DFT results

Calculations on MgCsBr3 in P6_3/mmc, hexagonal with DFT-PBEsol yield a hole eff. mass (directional harmonic avg.) of 1.269 m0. Calculations on AlIn3Y2N6 in Cm, monoclinic (lattice fixed to that of Y2Sc3AlN6) with AM05 (remark: doubtful) yield a hole eff. mass (directional harmonic avg.) of 0.295 m0. Calculations on MgSiO3 in C2/m (+4.5% biaxial strain in the (001) plane, other dimensions held) with DFT-PBEsol yield a hole eff. mass (directional harmonic avg.) of 2.992 m0, an energy difference ΔE with respect to the unstrained lattice of 35.81 meV/atom and a mean biaxial stress (tension positive) of 11.60 GPa. Calculations on CuNa2Cl3 in P-3m1, trigonal with optB88-vdW (remark: doubtful) yield a hole eff. mass (directional harmonic avg.) of 3.810 m0. Calculations on ZrSi2N4 in Pm, monoclinic with GFN1-xTB (tight binding) yield a hole eff. mass (directional harmonic avg.) of 1.857 m0. With DFT-PBE, we obtain for Al3Y2N5 in R-3m, rhombohedral a hole eff. mass (directional harmonic avg.) of 0.426 m0. With DFT (LDA), we obtain for GaInSc2O6 in R3, rhombohedral a hole eff. mass (directional harmonic avg.) of 2.109 m0. Calculations on CuK5Sb2 in R-3m, rhombohedral (+2.4% biaxial (0001) strain at constant perpendicular cell length) with DFT-PBEsol (remark: doubtful) yield a hole eff. mass (directional harmonic avg.) of 1.006 m0. Calculations on PI3 in R-3, rhombohedral (external pressure of 2 GPa) with r2SCAN+D3(BJ) (remark: doubtful) yield a hole eff. mass (directional harmonic avg.) of 1.411 m0. Calculations on Pb2MgSr2O7 in P-42_1m, tetragonal with DFT-r2SCAN (remark: doubtful) yield a hole eff. mass (directional harmonic avg.) of 1.330 m0. With DFT-PBEsol, we obtain for Zn3Mg2O5 in Cm, monoclinic (remark: doubtful) a hole eff. mass (directional harmonic avg.) of 0.718 m0. With DFT-PBE, we obtain for Al4PAsSb2 in Ama2, orthorhombic a hole eff. mass (directional harmonic avg.) of 0.245 m0. With GFN1-xTB (tight binding), we obtain for Si in C2/m, monoclinic (under uniaxial strain of +3.6% in the [100] direction) a hole eff. mass (directional harmonic avg.) of 0.364 m0, an energy difference ΔE with respect to the unstrained lattice of 8.319 meV/atom and an applied uniaxial stress (σ > 0 for tension) of 3.245 GPa. Experimentally, unstrained Si (phase not stated) has a hole mass of 0.56 m_e (4.2 K). Calculations on Hg5PbS6 in Pm, monoclinic with DFT-r2SCAN (remark: doubtful) yield a hole eff. mass (directional harmonic avg.) of 1.348 m0. With DFT-PBE, we obtain for Na2TaNbO6 in Amm2 (remark: doubtful) a hole eff. mass (directional harmonic avg.) of 1.670 m0. With DFT-r2SCAN, we obtain for a free-standing 2D crystal of GaIn3S4 (-1% in-plane biaxial strain) a hole eff. mass (directional harmonic avg.) of 3.021 m0. Calculations on K2NiF4-type ZrSr2O4 (external pressure of 8 GPa) with rVV10 (remark: doubtful) yield a hole eff. mass (directional harmonic avg.) of 1.450 m0. Calculations on Sc2BeP2S in P-6m2, hexagonal (external pressure of 6 GPa) with SCAN yield a hole eff. mass (directional harmonic avg.) of 0.386 m0. With DFT-PBE, we obtain for TaLuO4 in P-4m2, tetragonal a hole eff. mass (directional harmonic avg.) of 1.422 m0. With PBE+D3(BJ), we obtain for B3Al2As5 in C2, monoclinic a hole eff. mass (directional harmonic avg.) of 0.234 m0. With DFT-PBEsol, we obtain for Ge3Sn2SiN8 in Pm, monoclinic (under uniaxial strain of +2% in the [100] direction) (remark: doubtful) a hole eff. mass (directional harmonic avg.) of 1.820 m0. With DFT-PBE, we obtain for Tl9Sb2AsS9 in P3m1, trigonal ((11-20) plane strained biaxially by +1%) (remark: doubtful) a hole eff. mass (directional harmonic avg.) of 1.355 m0. Calculations on ZnLiCsF4 in P4/mmm, tetragonal (external pressure of 4 GPa) with DFT-r2SCAN yield a hole eff. mass (directional harmonic avg.) of 1.501 m0. With optB86b-vdW, we obtain for Zr2BiKO6 in Pmm2, orthorhombic (remark: doubtful) a hole eff. mass (directional harmonic avg.) of 1.855 m0.